{"compound": "amorphous Al2O3 with 7.2 OH per nm²", "system": "Mo(CO)6 adsorbed on a full inhibitor layer of 2,2,6,6-tetramethyl-3,5-heptanedione (enol) (bound by Hthd + OH* → C11H19O2* + H2O; 1.8 per nm²), 1.11 nm² cell", "method": "ωB97M-V//r2SCAN+rVV10", "remark": "not checked against measurements; one patch of a glass that a learned potential made; the slab has a lower form", "adsorption energy of the intact molecule, negative when bound [eV]": -0.47}
{"compound": "ordered Hf0.5Zr0.5O2", "space_group": "Pc", "system": "complex of an oxygen vacancy defect and a carbon atom occupying an oxygen lattice site, polar orthorhombic phase, Hf and Zr in alternate (001) planes, charge +3, spin 1/2, on the O site with 1 Hf and 2 Zr at a mean 2.11 Å and the O site with 2 Hf and 1 Zr at a mean 2.11 Å, about C1 symmetry, nucleus: O with 2 Hf at 2.13 to 2.28 Å and 2 Zr at 2.16 to 2.22 Å, 2.69 Å from the atom with the most spin", "method": "r2SCAN on HSE06 geometries", "remark": "in a test radical the isotropic part was over 25% off the all-electron value", "isotropic hyperfine interaction with the oxygen-17 nucleus [MHz]": -8.92, "anisotropic part b of the ¹⁷O hyperfine interaction (A∥ = a_iso + 2b) [MHz]": -5.89}
{"compound": "the reaction SiH3SiH2* → SiH3* + SiH2* on Si-terminated tetragonal MoSi2(112)", "method": "harmonic transition-state theory on rev-vdW-DF2", "remark": "this method missed its lab check on barriers", "log10 of the forward rate constant in s⁻¹ at 200 °C": 6.3, "log10 of the forward rate constant in s⁻¹ at 300 °C": 7.4, "log10 of the forward rate constant in s⁻¹ at 400 °C": 8.2, "log10 of the reverse rate constant in s⁻¹ at 300 °C, per site at unit coverages": 3.2}
{"compound": "the aqueous cleavage of the Si-O bond of Si(OH)3-OH by H3PO4", "system": "3 further explicit waters, etchant at 1 mol/L, an alternative to the lowest path found, associative path", "method": "r2SCAN-D4/SMD//B3LYP-D4", "remark": "this method missed its lab check", "Gibbs energy of activation at 25 °C taken as the largest increase from the reactants or any preceding minimum [kJ mol⁻¹]": 50.9}
{"compound": "Al3Sc", "space_group": "Pm-3m", "system": "ruthenium atom occupying a scandium lattice site, rich conditions defined by equilibrium with the elemental solids or by vacancy formation energies falling to zero, other intermetallic or compound phases disregarded", "method": "RPBE on r2SCAN geometries", "remark": "not checked against measurements", "defect formation energy of dissolved Ru, Al-rich chemical potentials, bulk Ru reference [eV]": -0.39, "defect formation energy of dissolved Ru, Sc-rich chemical potentials, bulk Ru reference [eV]": 1.36}
{"compound": "amorphous In-Ga mixed oxide with a molar In-to-Ga ratio of 1:5", "system": "O atom (bonded to 3 Ga; 2.81 Å from the defect) at interstitial H (charge -1; as H on metal; nearest metals Ga at 1.5 Å, Ga at 2.5 Å, In at 2.5 Å, Ga at 3.0 Å and Ga at 3.2 Å)", "method": "r²SCAN", "remark": "such values missed their lab check; a learned potential made the glass; usually not the lowest form at this charge; includes a lasting rearrangement of the glass", "electric quadrupole coupling constant C_Q of the O-17 nucleus [MHz]": 6.10, "quadrupolar asymmetry parameter ηQ": 0.41}
{"compound": "neutral P atom interacting with a neutral Ti atom in vacuum", "system": "energies in the center-of-mass system, collision at zero impact parameter, lowest state found", "method": "scalar-relativistic MP2", "remark": "not checked against measurements; less sure, as one determinant describes the pair poorly", "r_min at 1 eV [Å]": 1.660, "r_min at 3 eV [Å]": 1.574}
{"compound": "amorphous InGaZnO4 of low density (4.75 g/cm³)", "system": "O atom (bonded to 1 In, 1 Ga and 2 Zn; 2.98 Å from the defect) at an O vacancy holding one H (charge -1; as H on metal; the missing O was bonded to 2 In and 1 Zn; nearest metals In at 1.4 Å, In at 2.4 Å, Zn at 2.6 Å, Ga at 3.1 Å and In at 3.7 Å)", "method": "r²SCAN", "remark": "such values missed their lab check; a learned potential made the glass; metals trap two of the electrons, and in HSE06 such forms are almost never as stable as charge +1", "electric quadrupole coupling constant C_Q of the O-17 nucleus [MHz]": 2.26, "quadrupolar asymmetry parameter ηQ": 0.72}
{"compound": "α-cristobalite SiO2(101) slab terminated by 4.9 single Si–OH groups per nm² of surface", "system": "etch step (*CH2)SiF2(CH3) + HCl(g) → *CH3 + SiClF2(CH3)(g) (HCl breaking the last Si-C back bond), A_cell = 1.63 nm²", "method": "HSE06-D3(BJ)//r2SCAN+rVV10", "remark": "not checked against measurements", "E_ads = E(surface + reactant) − E(surface) − E(reactant) [eV]": -0.46, "E_rxn (non-interacting products minus non-interacting reactants) [eV]": -0.53, "reaction energy from separated reactants to adsorbed products [eV]": -1.00, "desorption energy E_des of the volatile product [eV]": 0.47}
{"compound": "3C-SiC", "space_group": "F-43m", "system": "Re on C's site", "method": "DD-RSH-CAM", "nearest-neighbour Re–Si distance, charge state 0 [Å]": 2.19, "Re dopant offset from the lattice site at q = 0 [Å]": 1.03}
{"compound": "amorphous Ta2O5 with 4.7×10¹⁴ OH/cm²", "system": "reaction MoOCl4 → MoOCl3* + Cl* (with one of the surface's O pulled off it and onto the Mo), in-plane cell area 1.27 nm²", "method": "r2SCAN+rVV10", "remark": "not checked against measurements; one patch of a glass that a learned potential made; other bonds change too; the slab has a lower form", "reaction energy from the separated reactants to the adsorbed products [eV]": -1.87}
{"compound": "reaction Ru(cyclo[C(CH(CH3)2)CHCHC(CH2)CHCH])(tmm)* → Ru(tmm)* + cyclo[C(CH(CH3)2)CHCHC(CH2)CHCH]* on Ru(0001)", "system": "tmm: trimethylenemethane", "method": "harmonic transition-state theory on r2SCAN+rVV10//rev-vdW-DF2", "remark": "the same calculation in rev-vdW-DF2 missed its lab check on barriers; close to its periodic image, so may depend on the cell's size; the barrier may be too low, as DFT didn't follow the whole path", "log10 of the forward rate constant in s⁻¹ at 200 °C": 3.8, "log10 of the forward rate constant in s⁻¹ at 300 °C": 5.3, "log10 of the forward rate constant in s⁻¹ at 400 °C": 6.3, "log10 of the reverse rate constant in s⁻¹ at 300 °C, per site at unit coverages": 3.1}
{"compound": "initially bare Al(110), after adsorbing 17.8 N per nm²", "system": "0.90 nm² cell", "method": "r2SCAN+rVV10", "remark": "a rebuilt layer, which a real surface needn't reach", "⟨q_Bader⟩ before modification, surface Al sites taking up 3 added N [e]": 0.02, "avg. Al-Al back bond length, surface before modification, intact bonds, surface Al with 3 added N [Å]": 2.814, "average length of the unbroken Al–Al back bonds after surface modification, for surface Al atoms with 3 added N attached [Å]": 2.963}
{"compound": "amorphous In-Ga-Zn-O (In:Ga:Zn = 2:1:1)", "system": "O atom (bonded to 1 In, 1 Ga and 1 Zn; 3.10 Å from the defect) at an O vacancy holding one H (charge -1; as H on metal; the missing O was bonded to 3 In and 1 Zn; nearest metals Zn at 1.9 Å, In at 2.2 Å, In at 2.2 Å, In at 2.8 Å and Zn at 3.5 Å)", "method": "r²SCAN", "remark": "not checked against measurements; a learned potential made the glass; it may ionize in a larger cell; metals trap two of the electrons, and in HSE06 such forms are almost never as stable as charge +1; without the cell's charged background, about 0.2 eV higher per unit of positive charge; with the core hole its sign may differ", "initial-state O 1s core-level binding energy shift relative to the O average in the defect-free film [eV]": -0.01, "O 1s binding energy shift in the initial-state approximation, relative to the same atom without the defect [eV]": -0.06}
{"compound": "SiHCH3 adsorbed on the Ni/Si termination of NiSi(111)", "method": "r2SCAN+rVV10//rev-vdW-DF2", "remark": "the same calculation in rev-vdW-DF2 missed its lab check", "formation energy E_f with respect to gaseous CH4, SiH4 and H2 [eV]": -0.65}
{"compound": "neutral N atom interacting with a neutral Te atom in vacuum", "system": "energies in the center-of-mass system, collision at zero impact parameter, lowest state found", "method": "scalar-relativistic Hartree-Fock", "remark": "not checked against measurements", "r_min at 1 eV [Å]": 1.701, "r_min at 3 eV [Å]": 1.569, "r_min at 10 eV [Å]": 1.379, "r_min at 30 eV [Å]": 1.179, "r_min at 100 eV [Å]": 0.919, "r_min at 300 eV [Å]": 0.675}